Computed values

When Ge2Sb2Te5 in Cm (+1.2% biaxial strain in the (100) plane) is calculated with PET-OMAD-S (machine-learned potential), the atomic volume is 30 Å3/atom.
When AgYTe₂ in P4̄2₁m, no. 113 (-1% uniaxial strain along [110]) is calculated with PBEsol (remark: without LO-TO splitting), the maximum zone-center phonon frequency (no LO-TO splitting) is 184 cm-1.